vdW-DF-cx predicts that the Pd_Au defect (next to 5 Au, 1 Cu and 5 In) in intermetallic Au₆CuIn₃ (R3̄, #148) (1 out of 24) (remark: doubtful: it includes the strain energy of another functional's geometry) has a substitution energy of -0.46 eV.
PBEsol predicts that Ba₃LaO₄ (barium lanthanum oxide) (I4/mmm, #139) has a formation energy of -2.67 eV per atom.
PBEsol gives CaMgMo₂O₈ (calcium magnesium molybdenum oxide) (P2, #3) a volume of 11.8 Å³ per atom.
r2SCAN predicts that Sn substituting for Bi in Y4Bi3 (I-43d) (1 in 12) has a substitution energy of 0.01 eV.